Relaxed structures from a DFT study of interstitial H near the interface of HfO2/SiO2 on Si0.75Ge0.25(001) strained to Si

They can include metastable forms and reference structures, such as a clean host or a free molecule. Learned potentials proposed many of the starting structures, and made any amorphous part.

A periodic cell (Ge22H5Hf33O130Si100, charge +1), relaxed in HSE06:
290
Lattice="10.8885 0 0 0 10.8885 0 1.0626 -0.3853 38.1647" pbc="T T T"
O 2.844 2.763 0.127
Si 4.049 3.857 0.236
O 8.314 8.141 0.176
Si 9.481 9.269 0.213
Si 1.597 1.745 0.342
Si 2.002 7.066 0.296
Si 4.07 9.398 0.294
Si 7.207 6.985 0.413
Si 7.5 1.803 0.503
Si 9.135 3.568 0.509
Si 0.248 8.139 1.511
Ge 2.827 0.059 1.563
Si 8.518 0.053 1.645
Si 5.677 2.776 1.626
Si 3.072 5.51 1.642
Ge 5.586 8.183 1.642
Ge 0.064 2.752 1.778
Ge 8.3 5.391 1.751
Si 4.297 1.377 2.951
Ge 1.556 4.217 2.998
Si 9.812 6.791 2.968
Si 1.516 9.523 2.984
Ge 7.019 9.619 2.975
Si 6.911 4.094 3.149
Si 4.333 6.806 3.118
Si 9.764 1.293 3.187
Ge 8.403 8.162 4.35
Si 5.614 0.045 4.382
Ge 2.93 2.741 4.36
Si 8.346 2.717 4.432
Si 0.2 5.508 4.44
Si 2.912 8.202 4.375
Si 0.257 -0.043 4.482
Si 5.647 5.478 4.524
Si 1.589 1.374 5.809
Si 6.976 1.373 5.756
Si 4.256 4.109 5.789
Si 9.733 4.099 5.783
Si 7.042 6.835 5.828
Si 1.566 6.855 5.755
Si 9.736 9.521 5.78
Si 4.285 9.552 5.771
Ge 8.35 0.008 7.143
Ge 5.614 2.724 7.147
Si 2.97 0.049 7.168
Si 0.208 2.738 7.162
Ge 2.901 5.483 7.165
Si 8.409 5.476 7.172
Ge 11.069 8.149 7.17
Si 5.656 8.201 7.168
Si 9.737 1.375 8.524
Ge 6.999 4.125 8.545
Si 4.318 6.821 8.54
Ge 1.567 9.574 8.537
Si 4.295 1.379 8.588
Si 1.538 4.112 8.555
Si 9.721 6.803 8.597
Si 6.997 9.543 8.57
Si 5.686 0.045 9.95
Si 11.034 0.002 9.911
Si 2.946 2.797 9.899
Si 5.628 5.474 9.946
Si 8.36 8.19 9.934
Ge 8.365 2.702 9.951
Si 11.086 5.456 9.956
Ge 2.96 8.181 9.952
Si 1.545 1.399 11.123
Si 9.708 4.11 11.292
Si 1.573 6.812 11.328
Si 6.989 6.838 11.272
Si 4.375 9.546 11.291
Si 9.686 9.553 11.346
Si 7.02 1.345 11.407
Si 4.303 4.115 11.352
Ge 2.946 0.135 12.539
Ge 11.072 2.661 12.563
Si 5.667 2.736 12.747
Si 2.972 5.531 12.707
Ge 8.33 5.482 12.681
Ge 5.707 8.201 12.747
Si 11.048 8.171 12.696
Si 8.343 -0.036 12.821
Si 1.773 9.445 13.779
Ge 1.57 4.072 13.904
Si 4.319 1.339 14.083
Si 9.805 1.293 14.066
Si 6.963 4.128 14.133
Si 9.724 6.831 14.099
Si 4.24 6.929 14.152
Ge 7.042 9.515 14.367
Si 2.67 2.501 15.237
Si 10.906 5.195 15.242
Si 8.671 2.969 15.296
Si 3.301 8.774 15.41
Si 5.081 10.437 15.42
Si 5.833 5.77 15.473
O 1.686 1.267 15.654
Si 8.252 7.83 15.652
O 9.797 4.076 15.761
O 7.054 6.757 15.901
Si 11.094 0.695 15.995
H 0.768 5.801 16.357
O 11.324 10.05 16.507
O 8.081 2.217 16.614
O 3.038 3.297 16.592
H 5.316 -0.023 16.826
O 5.102 5.401 16.871
O 2.557 8.553 16.865
H 10.532 1.448 17.132
O 8.91 8.082 17.129
Si 1.325 9.289 17.657
Si 7.812 2.706 18.143
Si 2.559 3.387 18.138
O 6.419 3.525 18.058
O 10.014 5.9 18.147
O 1.033 3.973 18.218
Si 5.285 4.649 18.291
Si 9.792 7.485 18.371
O 11.239 8.214 18.356
O 9.186 3.465 18.592
O 2.639 1.908 18.749
O 3.789 4.236 18.789
Si 10.463 4.475 18.804
O 1.944 10.286 18.758
O 7.446 1.47 19.085
O 5.933 5.569 19.446
Si 2.039 0.743 19.678
O 9.023 7.744 19.789
O 11.418 1.222 20.037
O 6.638 10.061 20.121
Si 7.502 0.533 20.397
O 10.678 4.699 20.367
O 9.095 0.245 20.594
O 2.902 0.544 21.012
Si 6.37 5.183 20.967
Si 10.359 1.009 21.217
O 7.806 4.517 21.227
Si 9.186 7.979 21.393
Hf 5.978 8.79 21.465
O 5.259 4.16 21.584
O 6.371 6.654 21.66
O 7.037 1.205 21.777
O 3.225 5.749 21.826
O 10.354 8.933 21.764
O 10.014 2.4 22.045
Hf 9.687 4.446 22.001
O 4.135 8.214 22.01
O 9.296 6.561 22.224
O 7.842 8.557 22.198
O 2.845 3.131 22.316
O 1.543 7.697 22.309
Si 3.869 4.361 22.35
O 11.013 0.264 22.496
Si 3.003 7.182 22.526
O 5.389 10.254 22.735
Hf 3.125 1.024 22.934
O 11.261 4.791 23.304
Hf 0.687 9.224 23.294
O 2.581 9.949 23.437
Hf 7.563 6.634 23.494
Hf 6.564 0.842 23.68
O 4.875 1.928 23.73
O 1.571 1.808 23.869
O 3.823 4.592 24.003
O 6.456 5.005 23.979
Hf 10.423 1.531 24.117
O 8.84 4.856 24.099
O 8.392 1.976 24.151
O 3.341 7.209 24.197
O 5.865 7.607 24.198
Hf 1.829 3.82 24.335
Hf 4.428 9.192 24.296
O 11.45 7.817 24.82
Hf 10.412 6.022 24.892
O 8.72 7.432 24.943
O 10.633 10.602 24.897
O 6.208 10.151 25.049
Hf 5.026 5.909 25.147
O 3.697 0.319 25.221
Hf 7.48 3.599 25.175
O 10.994 3.053 25.416
O 1.365 5.473 25.61
O 6.561 1.671 25.679
Hf 4.523 2.179 25.866
O 2.7 2.995 26.047
O 5.568 3.999 26.083
Hf 2.143 7.305 26.173
O 3.696 8.764 26.188
O 6.687 6.257 26.481
O 3.741 6.017 26.665
O 8.599 9.757 26.679
O 9.777 5.985 26.765
Hf 6.815 -0.257 26.914
Hf 8.291 7.571 26.945
O 1.448 0.763 27.019
O 1.27 9.109 27.033
Hf 10.516 10.417 26.954
O 7.972 3.743 27.066
Hf 3.007 10.46 27.076
O 9.92 1.446 27.201
Hf 0.926 2.7 27.323
O 4.681 0.886 27.502
O 6.499 8.81 27.72
Hf 6.501 4.91 28.056
O 1.929 6.886 28.225
O 9.965 7.922 28.181
O 7.249 1.13 28.337
O 10.375 3.903 28.36
Hf 8.862 2.487 28.539
O 2.234 3.771 28.479
O 4.901 3.669 28.624
Hf 3.369 5.457 28.653
O 8.015 6.165 28.703
Hf 9.947 5.846 28.908
O 5.208 6.386 29.003
O 2.762 9.704 29.034
O 10.613 10.316 29.03
Hf 0.822 8.498 29.137
Hf 5.587 1.872 29.361
O 0.912 1.857 29.52
O 7.289 3.455 29.568
Hf 5.764 8.323 29.553
O 5.395 10.471 29.803
O 3.724 1.496 30.059
O 11.055 6.926 30.274
O 9.256 1.856 30.427
Hf 2.348 2.957 30.364
O 2.886 5.093 30.536
O 7.374 8.207 30.538
Hf 10.884 0.473 30.743
Hf 3.602 10.354 30.682
O 9.537 4.633 30.918
O 0.896 9.346 31.044
O 4.409 8.471 31.058
O 5.85 2.48 31.405
Hf 7.922 3.226 31.558
O 1.941 0.835 31.763
O 1.06 3.674 31.826
Si 10.58 4.481 32.131
Si 7.711 8.399 32.103
O 3.508 3.376 32.222
O 7.071 4.908 32.252
Hf 11.157 7.851 32.301
O 9.877 0.086 32.44
O 2.396 7.201 32.423
O 9.169 7.837 32.364
O 7.463 9.942 32.488
Hf 2.514 5.175 32.617
Si 4.826 2.586 32.673
O 7.813 1.698 32.802
O 11.238 5.798 32.776
O 6.506 7.578 32.918
O 3.211 9.829 32.861
O 4.246 1.109 33.045
Si 8.409 0.237 33.089
O 4.731 5.941 33.108
Hf 4.055 7.942 33.121
Si 2.739 0.462 33.151
O 9.775 3.572 33.243
Si 6.379 5.93 33.254
O 5.424 3.296 34.014
O 11.189 8.696 34.1
O 1.92 0.772 34.47
O 2.437 5.189 34.581
O 8.266 0.053 34.714
O 7.188 5.834 34.67
Si 9.985 3.417 34.898
O 3.421 7.599 34.982
O 11.509 2.869 35.252
O 8.8 2.484 35.44
O 9.629 4.89 35.447
O 9.267 7.446 35.423
O 3.487 2.514 35.51
Si 5.11 2.772 35.538
Si 10.762 8.118 35.531
Si 1.955 1.94 35.599
Si 8.488 6.044 35.626
Si 2.446 6.438 35.599
Si 7.808 1.225 35.72
O 6.198 1.552 35.674
O 11.832 6.97 35.902
O 5.441 3.759 36.8
O 10.812 9.189 36.788
O 1.866 1.245 37.062
O 2.855 5.866 37.073
O 7.871 5.979 37.13
O 8.113 0.767 37.233
H 5.787 9.591 37.258
H 10.698 3.625 37.361
O 4.013 7.923 37.996

A periodic cell (Ge22H5Hf33O130Si100, net moment 1 μB), relaxed in HSE06:
290
Lattice="10.8885 0 0 0 10.8885 0 1.0626 -0.3853 38.1647" pbc="T T T"
O 2.845 2.756 0.107
Si 4.049 3.851 0.24
O 8.315 8.132 0.156
Si 9.48 9.263 0.217
Si 1.599 1.738 0.344
Si 2.002 7.059 0.302
Si 4.07 9.388 0.296
Si 7.207 6.98 0.416
Si 7.499 1.795 0.509
Si 9.135 3.559 0.51
Si 0.247 8.132 1.513
Si 8.516 0.043 1.648
Ge 2.829 0.052 1.562
Si 5.676 2.768 1.627
Si 3.07 5.502 1.645
Ge 5.587 8.176 1.645
Ge 8.301 5.384 1.749
Ge 0.066 2.745 1.778
Si 4.296 1.37 2.954
Ge 1.557 4.208 3.004
Si 9.812 6.784 2.971
Si 1.518 9.514 2.984
Ge 7.02 9.61 2.982
Si 6.912 4.087 3.148
Si 4.334 6.797 3.121
Si 9.766 1.284 3.187
Si 5.613 0.037 4.384
Ge 2.931 2.733 4.365
Si 8.345 2.709 4.432
Si 0.2 5.502 4.442
Si 2.912 8.194 4.377
Ge 8.404 8.153 4.355
Si 5.649 5.467 4.525
Si 0.259 10.835 4.48
Si 1.59 1.36 5.809
Si 6.975 1.365 5.758
Si 4.257 4.101 5.793
Si 9.732 4.09 5.783
Si 1.565 6.85 5.759
Si 7.041 6.825 5.831
Si 4.284 9.544 5.774
Si 9.741 9.513 5.782
Ge 8.355 0.001 7.138
Si 2.969 0.038 7.174
Si 0.208 2.724 7.156
Ge 5.611 2.713 7.151
Ge 2.902 5.479 7.165
Si 8.41 5.467 7.175
Ge 11.069 8.142 7.177
Si 5.656 8.192 7.168
Si 9.739 1.366 8.526
Si 1.538 4.095 8.543
Ge 6.999 4.116 8.547
Si 4.314 6.819 8.545
Ge 1.569 9.563 8.549
Si 4.296 1.366 8.596
Si 9.722 6.791 8.604
Si 7.005 9.535 8.561
Si 5.696 0.024 9.944
Si 11.033 -0.001 9.914
Si 2.941 2.789 9.896
Si 11.095 5.432 9.946
Si 5.625 5.468 9.94
Si 8.359 8.187 9.935
Ge 8.364 2.693 9.951
Ge 2.962 8.171 9.963
Si 1.549 1.393 11.131
Si 4.299 4.111 11.347
Si 9.706 4.104 11.291
Si 1.56 6.788 11.322
Si 6.978 6.838 11.27
Si 4.367 9.563 11.296
Si 7.021 1.333 11.407
Si 9.694 9.537 11.352
Ge 2.939 0.108 12.523
Ge 11.061 2.649 12.559
Si 5.659 2.731 12.735
Si 2.975 5.527 12.708
Ge 8.328 5.487 12.668
Ge 5.682 8.189 12.745
Si 11.09 8.166 12.668
Si 8.353 -0.042 12.824
Si 1.626 9.574 13.846
Ge 1.562 4.064 13.898
Si 4.302 1.337 14.058
Si 9.787 1.311 14.088
Si 6.949 4.137 14.114
Si 9.729 6.85 14.066
Si 4.217 6.933 14.181
Ge 7.025 9.512 14.356
Si 2.671 2.495 15.232
Si 10.888 5.204 15.216
Si 8.65 2.991 15.27
Si 5.825 5.774 15.45
Si 3.229 8.792 15.351
Si 5.042 10.421 15.386
Si 8.249 7.827 15.631
O 1.699 1.273 15.706
O 9.773 4.101 15.759
O 7.06 6.745 15.894
Si 11.082 0.735 16.006
H 0.747 5.807 16.338
O 8.053 2.254 16.605
O 3.055 3.308 16.584
O 11.243 10.128 16.64
H 5.282 -0.039 16.794
O 2.522 8.603 16.848
O 5.129 5.38 16.869
H 10.53 1.555 17.105
O 8.91 8.07 17.121
Si 1.309 9.312 17.675
Si 7.819 2.708 18.137
Si 2.569 3.389 18.121
O 6.417 3.513 18.137
O 1.042 3.973 18.219
O 10.015 5.9 18.163
Si 5.285 4.65 18.291
Si 9.795 7.49 18.359
O 11.242 8.213 18.377
O 9.191 3.463 18.604
O 2.648 1.911 18.744
O 3.788 4.24 18.794
Si 10.471 4.472 18.791
O 1.959 10.265 18.812
O 7.487 1.45 19.072
O 5.918 5.588 19.453
Si 2.051 0.748 19.674
O 9.024 7.746 19.79
O 11.432 1.237 20.045
O 6.654 10.06 20.124
Si 7.52 0.534 20.39
O 10.686 4.688 20.365
O 9.108 0.238 20.62
O 2.915 0.569 21.018
Si 6.365 5.185 20.96
Si 10.375 1.013 21.219
O 7.805 4.528 21.237
Si 9.19 7.978 21.387
Hf 5.988 8.785 21.45
O 5.262 4.159 21.591
O 6.363 6.652 21.67
O 7.042 1.212 21.768
O 3.233 5.757 21.832
O 10.348 8.936 21.785
Hf 9.693 4.449 21.986
O 4.145 8.223 22.045
O 10.021 2.399 22.057
O 9.305 6.562 22.228
O 7.841 8.548 22.197
O 2.839 3.144 22.328
O 1.549 7.703 22.314
Si 3.872 4.366 22.353
O 11.036 0.27 22.498
Si 3.007 7.186 22.535
O 5.41 10.249 22.73
Hf 3.122 1.032 22.93
O 11.262 4.795 23.306
Hf 0.692 9.231 23.296
O 2.589 9.956 23.442
Hf 7.565 6.627 23.487
Hf 6.568 0.846 23.666
O 4.877 1.927 23.725
O 1.574 1.816 23.879
O 3.829 4.595 24.007
O 6.458 5.001 23.987
Hf 10.427 1.538 24.111
O 8.841 4.858 24.105
O 8.394 1.977 24.153
O 3.34 7.206 24.206
O 5.871 7.6 24.212
Hf 1.831 3.825 24.334
Hf 4.438 9.189 24.284
O 11.452 7.822 24.824
Hf 10.414 6.026 24.887
O 8.719 7.432 24.942
O 10.633 10.607 24.897
O 6.213 10.154 25.044
O 3.703 0.325 25.227
Hf 7.486 3.6 25.175
Hf 5.03 5.91 25.151
O 10.994 3.058 25.419
O 1.365 5.478 25.612
O 6.563 1.673 25.676
Hf 4.526 2.18 25.861
O 2.703 3 26.049
O 5.573 4 26.093
Hf 2.147 7.309 26.171
O 3.7 8.768 26.183
O 6.69 6.26 26.49
O 3.744 6.018 26.669
O 8.602 9.758 26.678
O 9.779 5.989 26.764
Hf 6.82 -0.251 26.906
Hf 8.294 7.571 26.941
O 1.451 0.765 27.019
O 1.275 9.113 27.034
Hf 10.521 10.419 26.951
O 7.976 3.744 27.07
Hf 3.014 10.462 27.072
O 9.923 1.447 27.202
Hf 0.931 2.703 27.319
O 4.685 0.893 27.505
O 6.497 8.819 27.718
Hf 6.504 4.91 28.059
O 1.933 6.891 28.227
O 9.969 7.925 28.179
O 7.253 1.132 28.335
O 10.379 3.905 28.359
Hf 8.866 2.489 28.539
O 2.235 3.776 28.479
O 4.902 3.675 28.634
Hf 3.373 5.46 28.654
O 8.019 6.165 28.705
Hf 9.952 5.849 28.905
O 5.211 6.392 29.005
O 2.767 9.707 29.034
O 10.616 10.318 29.03
Hf 0.826 8.5 29.137
Hf 5.589 1.872 29.36
O 0.915 1.859 29.52
O 7.292 3.455 29.569
Hf 5.764 8.329 29.55
O 5.399 10.478 29.809
O 3.725 1.499 30.056
O 11.058 6.927 30.271
O 9.26 1.858 30.426
Hf 2.351 2.961 30.362
O 2.887 5.096 30.536
O 7.375 8.21 30.534
Hf 10.888 0.474 30.742
Hf 3.604 10.358 30.683
O 9.54 4.633 30.916
O 0.898 9.346 31.044
O 4.411 8.475 31.056
O 5.852 2.482 31.404
Hf 7.925 3.227 31.559
O 1.943 0.834 31.761
O 1.062 3.674 31.826
Si 10.581 4.481 32.13
Si 7.712 8.398 32.1
O 3.51 3.377 32.22
O 7.072 4.909 32.246
Hf 11.159 7.852 32.303
O 9.878 0.086 32.437
O 2.398 7.202 32.42
O 9.171 7.836 32.356
O 7.466 9.941 32.484
Hf 2.515 5.175 32.618
Si 4.828 2.586 32.673
O 7.814 1.695 32.795
O 11.24 5.799 32.774
O 6.508 7.578 32.914
O 3.211 9.828 32.86
O 4.247 1.107 33.037
Si 8.411 0.236 33.089
O 4.733 5.942 33.104
Hf 4.056 7.941 33.123
Si 2.74 0.462 33.15
O 9.775 3.571 33.239
Si 6.381 5.93 33.253
O 5.426 3.296 34.013
O 11.186 8.699 34.098
O 1.919 0.772 34.467
O 2.443 5.19 34.579
O 8.266 0.052 34.711
O 7.189 5.833 34.665
Si 9.985 3.416 34.898
O 3.421 7.597 34.978
O 11.511 2.868 35.242
O 8.798 2.481 35.429
O 9.628 4.89 35.44
O 9.266 7.444 35.412
O 3.487 2.513 35.497
Si 5.111 2.771 35.54
Si 10.759 8.119 35.532
Si 1.956 1.938 35.601
Si 8.487 6.043 35.629
Si 2.446 6.436 35.602
Si 7.808 1.222 35.723
O 6.198 1.548 35.665
O 11.83 6.965 35.886
O 5.442 3.757 36.798
O 10.814 9.186 36.786
O 1.868 1.24 37.057
O 2.851 5.864 37.072
O 7.869 5.977 37.126
O 8.116 0.765 37.23
H 5.785 9.578 37.256
H 10.687 3.605 37.354
O 4.014 7.913 37.989
